First-principles data

When cubic VIrAl2 [Fm-3m] is calculated with MACE-MPA-0 (machine-learned potential), the Voigt–Reuss–Hill shear modulus is 77.03 GPa, the isotropic Young's modulus in the Voigt–Reuss–Hill (VRH) scheme is 200.0 GPa, the stiffness matrix element C11 is 225.9 GPa, the stiffness matrix element C12 is 134.7 GPa, the stiffness matrix element C44 is 109.4 GPa and the ν (Hill average) is 0.298.

When tetragonal Cs2GeBr5I [I4mm] is calculated with PET-OMat-S (machine-learned potential), the Voigt–Reuss–Hill shear modulus is 3.56 GPa, the isotropic Young's modulus in the Voigt–Reuss–Hill (VRH) scheme is 9.27 GPa, the stiffness matrix element C11 is 13.81 GPa, the stiffness matrix element C12 is 4.00 GPa, the stiffness matrix element C13 is 5.91 GPa and the stiffness matrix element C33 is 10.96 GPa.

When orthorhombic Y6In5Ga [Cmmm] is calculated with PET-OMat-S (machine-learned potential), the Voigt–Reuss–Hill shear modulus is 19.28 GPa, the isotropic Young's modulus in the Voigt–Reuss–Hill (VRH) scheme is 52.16 GPa, the ν (Hill average) is 0.353, the longitudinal sound velocity v_l (polycrystalline) is 3.682 km/s, the transverse acoustic velocity v_T in polycrystalline form is 1.755 km/s and the Debye temperature Θ_D from the average sound velocity is 198.3 K.

We ran PET-OMat-S (machine-learned potential) on rhombohedral Co2Sb3 [R-3c] and found that its Voigt–Reuss–Hill shear modulus is 42.91 GPa, its isotropic Young's modulus in the Voigt–Reuss–Hill (VRH) scheme is 112.1 GPa, its stiffness matrix element C11 is 148.4 GPa, its stiffness matrix element C12 is 77.09 GPa, its stiffness matrix element C13 is 72.77 GPa and its stiffness matrix element C33 is 128.9 GPa.

When Ca2Ag [P-62m] is calculated with PBEsol, the Voigt–Reuss–Hill shear modulus is 13.14 GPa, the isotropic Young's modulus in the Voigt–Reuss–Hill (VRH) scheme is 34.81 GPa, the stiffness matrix element C11 is 47.86 GPa, the stiffness matrix element C12 is 23.32 GPa, the stiffness matrix element C13 is 28.69 GPa and the stiffness matrix element C33 is 40.60 GPa.

When orthorhombic Ca8BiAs3O2 [Amm2] is calculated with SevenNet-l3i5+D3(BJ) (machine-learned potential), the Voigt–Reuss–Hill shear modulus is 28.35 GPa, the isotropic Young's modulus in the Voigt–Reuss–Hill (VRH) scheme is 72.71 GPa, the largest normal-mode wavenumber at the simulation cell's Brillouin-zone center is 436.7 cm^-1, the mixing energy relative to Ca4Bi2O and Ca4As2O in the I4/mmm structure is 17.97 meV/atom, the ν (Hill average) is 0.282 and the longitudinal sound velocity v_l (polycrystalline) is 4.826 km/s.

When YSc2N3 [Cmcm] is calculated with PET-MAD-S 1.6 (machine-learned potential), the Voigt–Reuss–Hill shear modulus is 61.81 GPa, the isotropic Young's modulus in the Voigt–Reuss–Hill (VRH) scheme is 161.7 GPa, the ν (Hill average) is 0.308, the longitudinal sound velocity v_l (polycrystalline) is 7.304 km/s, the transverse acoustic velocity v_T in polycrystalline form is 3.846 km/s and the Debye temperature Θ_D from the average sound velocity is 523.5 K.

When orthorhombic Na2CdBr4 [Cmmm] is calculated with vdW-DF-C09, the Voigt–Reuss–Hill shear modulus is 10.49 GPa, the isotropic Young's modulus in the Voigt–Reuss–Hill (VRH) scheme is 25.99 GPa, the ν (Hill average) is 0.239, the longitudinal sound velocity v_l (polycrystalline) is 2.772 km/s, the transverse acoustic velocity v_T in polycrystalline form is 1.623 km/s and the Debye temperature Θ_D from the average sound velocity is 175.4 K.

When cubic ZrOsFeSn [P-43m] is calculated with PET-OMat-S (machine-learned potential), the Voigt–Reuss–Hill shear modulus is 92.40 GPa, the isotropic Young's modulus in the Voigt–Reuss–Hill (VRH) scheme is 236.3 GPa, the stiffness matrix element C11 is 292.5 GPa, the stiffness matrix element C12 is 121.0 GPa, the stiffness matrix element C44 is 97.10 GPa and the largest normal-mode wavenumber at the simulation cell's Brillouin-zone center is 254.8 cm^-1.

When Cu2ZnGeSe3Te [Amm2] is calculated with PET-OMat-S (machine-learned potential), the Voigt–Reuss–Hill shear modulus is 24.67 GPa, the isotropic Young's modulus in the Voigt–Reuss–Hill (VRH) scheme is 64.50 GPa, the largest normal-mode wavenumber at the simulation cell's Brillouin-zone center is 246.8 cm^-1, the ν (Hill average) is 0.307, the longitudinal sound velocity v_l (polycrystalline) is 4.027 km/s and the transverse acoustic velocity v_T in polycrystalline form is 2.124 km/s.

We ran MEAM (force field) on CoCu3 [C2/m] and found that its Voigt–Reuss–Hill shear modulus is 57.30 GPa, its isotropic Young's modulus in the Voigt–Reuss–Hill (VRH) scheme is 153.8 GPa, its ν (Hill average) is 0.342, its longitudinal sound velocity v_l (polycrystalline) is 5.204 km/s, its transverse acoustic velocity v_T in polycrystalline form is 2.550 km/s and its Debye temperature Θ_D from the average sound velocity is 375.0 K.

We ran MACE-MPA-0 (machine-learned potential) on rhombohedral Ta4CoIr3Ge4 [R3m] and found that its Voigt–Reuss–Hill shear modulus is 49.30 GPa, its isotropic Young's modulus in the Voigt–Reuss–Hill (VRH) scheme is 134.0 GPa, its largest normal-mode wavenumber at the simulation cell's Brillouin-zone center is 195.1 cm^-1, its mixing energy relative to TaCoGe and TaIrGe in the P-43m structure is 17.83 meV/atom, its ν (Hill average) is 0.359 and its longitudinal sound velocity v_l (polycrystalline) is 4.225 km/s.

When tetragonal LaPtGa3 [I4mm] is calculated with MACE-MPA-0 (machine-learned potential), the Voigt–Reuss–Hill shear modulus is 35.71 GPa, the isotropic Young's modulus in the Voigt–Reuss–Hill (VRH) scheme is 93.79 GPa, the stiffness matrix element C11 is 122.1 GPa, the stiffness matrix element C12 is 49.55 GPa, the stiffness matrix element C13 is 68.90 GPa and the stiffness matrix element C33 is 143.3 GPa.

We ran PET-MAD-S 1.6 (machine-learned potential) on monoclinic Sc4SbTeSe2 [P2/m] and found that its Voigt–Reuss–Hill shear modulus is 38.80 GPa, its isotropic Young's modulus in the Voigt–Reuss–Hill (VRH) scheme is 97.98 GPa, its ν (Hill average) is 0.263, its longitudinal sound velocity v_l (polycrystalline) is 4.746 km/s, its transverse acoustic velocity v_T in polycrystalline form is 2.693 km/s and its Debye temperature Θ_D from the average sound velocity is 314.5 K.

When orthorhombic CaNi3PdGa6 [Amm2] is calculated with PET-OMat-S (machine-learned potential), the Voigt–Reuss–Hill shear modulus is 32.72 GPa, the isotropic Young's modulus in the Voigt–Reuss–Hill (VRH) scheme is 88.63 GPa, the largest normal-mode wavenumber at the simulation cell's Brillouin-zone center is 224.6 cm^-1, the mixing energy relative to CaPd4Ga6 and CaNi4Ga6 in the P-6m2 structure is -1.110 meV/atom, the ν (Hill average) is 0.354 and the longitudinal sound velocity v_l (polycrystalline) is 4.518 km/s.

When TiRh5Zn2 [I4/mmm] is calculated with MACE-MPA-0 (machine-learned potential), the Voigt–Reuss–Hill shear modulus is 78.45 GPa, the isotropic Young's modulus in the Voigt–Reuss–Hill (VRH) scheme is 206.3 GPa, the stiffness matrix element C11 is 272.8 GPa, the stiffness matrix element C12 is 130.5 GPa, the stiffness matrix element C13 is 160.7 GPa and the stiffness matrix element C33 is 224.8 GPa.

When monoclinic BaAu3TlIn2 [Pm] is calculated with PBEsol (remark: doubtful: the differences between the cells may be largely numerical noise or rounding), the Voigt–Reuss–Hill shear modulus is 21.88 GPa and the isotropic Young's modulus in the Voigt–Reuss–Hill (VRH) scheme is 59.18 GPa.

When tetragonal Ta4Mo5 [I4/mmm] is calculated with PET-MAD-S 1.6 (machine-learned potential), the Voigt–Reuss–Hill shear modulus is 78.67 GPa, the isotropic Young's modulus in the Voigt–Reuss–Hill (VRH) scheme is 204.6 GPa, the stiffness matrix element C11 is 277.6 GPa, the stiffness matrix element C12 is 130.2 GPa, the stiffness matrix element C13 is 107.0 GPa and the stiffness matrix element C33 is 292.2 GPa.

We ran PET-OMAD-S (machine-learned potential) on hexagonal Pt2Ag7 [P-62m] and found that its Voigt–Reuss–Hill shear modulus is 32.61 GPa, its isotropic Young's modulus in the Voigt–Reuss–Hill (VRH) scheme is 90.68 GPa, its stiffness matrix element C11 is 203.9 GPa, its stiffness matrix element C12 is 121.6 GPa, its stiffness matrix element C13 is 89.82 GPa and its stiffness matrix element C33 is 233.6 GPa.

We ran PET-OMat-S (machine-learned potential) on Al2Mo3W2 [R-3m] and found that its Voigt–Reuss–Hill shear modulus is 79.63 GPa, its isotropic Young's modulus in the Voigt–Reuss–Hill (VRH) scheme is 211.0 GPa, its stiffness matrix element C11 is 341.7 GPa, its stiffness matrix element C12 is 157.0 GPa, its stiffness matrix element C13 is 114.5 GPa and its stiffness matrix element C33 is 350.9 GPa.

We ran PET-OMat-S (machine-learned potential) on orthorhombic Y3ScSb3Te [Amm2] and found that its Voigt–Reuss–Hill shear modulus is 32.94 GPa, its isotropic Young's modulus in the Voigt–Reuss–Hill (VRH) scheme is 83.43 GPa, its largest normal-mode wavenumber at the simulation cell's Brillouin-zone center is 187.1 cm^-1, its mixing energy relative to Sc4Sb3Te and Y4Sb3Te in the Cmmm structure is 11.51 meV/atom, its ν (Hill average) is 0.266 and its longitudinal sound velocity v_l (polycrystalline) is 4.220 km/s.

When tetragonal MnFeCo2 [P4/mmm] is calculated with PET-OMat-S (machine-learned potential), the Voigt–Reuss–Hill shear modulus is 90.12 GPa, the isotropic Young's modulus in the Voigt–Reuss–Hill (VRH) scheme is 227.5 GPa, the stiffness matrix element C11 is 295.7 GPa, the stiffness matrix element C12 is 67.21 GPa, the stiffness matrix element C13 is 117.5 GPa and the stiffness matrix element C33 is 238.0 GPa.

We ran SevenNet-l3i5 (machine-learned potential) on tetragonal Y3Pd2Al [P4/mmm] and found that its Voigt–Reuss–Hill shear modulus is 18.15 GPa, its isotropic Young's modulus in the Voigt–Reuss–Hill (VRH) scheme is 50.65 GPa, its stiffness matrix element C11 is 109.4 GPa, its stiffness matrix element C12 is 64.11 GPa, its stiffness matrix element C13 is 68.94 GPa and its stiffness matrix element C33 is 103.0 GPa.

We ran MACE-MPA-0 (machine-learned potential) on Ti2VPt [Ama2] and found that its Voigt–Reuss–Hill shear modulus is 73.24 GPa, its isotropic Young's modulus in the Voigt–Reuss–Hill (VRH) scheme is 191.9 GPa, its largest normal-mode wavenumber at the simulation cell's Brillouin-zone center is 320.4 cm^-1, its mixing energy relative to Ti3Pt and V3Pt in the Pm-3n structure is 4.819 meV/atom, its ν (Hill average) is 0.310 and its longitudinal sound velocity v_l (polycrystalline) is 5.357 km/s.

We ran PET-OMat-S (machine-learned potential) on orthorhombic ordered Hf0.75Zr0.25TiGe [Amm2] and found that its Voigt–Reuss–Hill shear modulus is 67.31 GPa, its isotropic Young's modulus in the Voigt–Reuss–Hill (VRH) scheme is 171.8 GPa, its largest normal-mode wavenumber at the simulation cell's Brillouin-zone center is 311.6 cm^-1, its mixing energy relative to HfTiGe and ZrTiGe in the I4/mmm structure is 0.706 meV/atom, its ν (Hill average) is 0.276 and its longitudinal sound velocity v_l (polycrystalline) is 5.028 km/s.

When CrFe3Co4 [Fmm2] is calculated with MEAM (force field), the Voigt–Reuss–Hill shear modulus is 73.01 GPa, the isotropic Young's modulus in the Voigt–Reuss–Hill (VRH) scheme is 196.4 GPa, the largest normal-mode wavenumber at the simulation cell's Brillouin-zone center is 314.0 cm^-1, the mixing energy relative to CrCo and FeCo in the Pmma structure is -17.62 meV/atom, the ν (Hill average) is 0.345 and the longitudinal sound velocity v_l (polycrystalline) is 6.116 km/s.

We ran r2SCAN on orthorhombic Zr3Co3Zn2Hg [Amm2] (remark: doubtful) and found that its Voigt–Reuss–Hill shear modulus is 46.31 GPa, its isotropic Young's modulus in the Voigt–Reuss–Hill (VRH) scheme is 124.2 GPa, its largest normal-mode wavenumber at the simulation cell's Brillouin-zone center is 237.7 cm^-1, its ν (Hill average) is 0.341, its longitudinal sound velocity v_l (polycrystalline) is 4.613 km/s and its transverse acoustic velocity v_T in polycrystalline form is 2.269 km/s.

We ran PET-OMAD-S+D3(BJ) (machine-learned potential) on orthorhombic ordered Mg0.5Cd0.5Se0.25Te0.75 [Amm2] and found that its Voigt–Reuss–Hill shear modulus is 11.14 GPa, its isotropic Young's modulus in the Voigt–Reuss–Hill (VRH) scheme is 30.78 GPa, its largest normal-mode wavenumber at the simulation cell's Brillouin-zone center is 286.8 cm^-1, its mixing energy relative to Cd4SeTe3 and Mg4SeTe3 in the Amm2 structure is 5.062 meV/atom, its ν (Hill average) is 0.382 and its longitudinal sound velocity v_l (polycrystalline) is 3.435 km/s.

When monoclinic Al2S2Se [C2/m] is calculated with SevenNet-l3i5+D3(BJ) (machine-learned potential), the Voigt–Reuss–Hill shear modulus is 18.77 GPa, the isotropic Young's modulus in the Voigt–Reuss–Hill (VRH) scheme is 47.01 GPa and the ν (Hill average) is 0.252.

We ran rVV10 on orthorhombic AlSI [Pmn2_1] and found that its Voigt–Reuss–Hill shear modulus is 12.99 GPa, its isotropic Young's modulus in the Voigt–Reuss–Hill (VRH) scheme is 32.30 GPa and its ν (Hill average) is 0.244.

When orthorhombic BaScCuSe3 [Cmcm] is calculated with MACE-MPA-0+D3(BJ) (machine-learned potential), the Voigt–Reuss–Hill shear modulus is 31.81 GPa, the isotropic Young's modulus in the Voigt–Reuss–Hill (VRH) scheme is 79.61 GPa and the ν (Hill average) is 0.251.

When Zr4PtGa [I422] is calculated with PET-OMat-S (machine-learned potential), the Voigt–Reuss–Hill shear modulus is 27.23 GPa, the isotropic Young's modulus in the Voigt–Reuss–Hill (VRH) scheme is 75.41 GPa, the stiffness matrix element C11 is 149.3 GPa, the stiffness matrix element C12 is 99.31 GPa, the stiffness matrix element C13 is 84.84 GPa and the stiffness matrix element C33 is 147.5 GPa.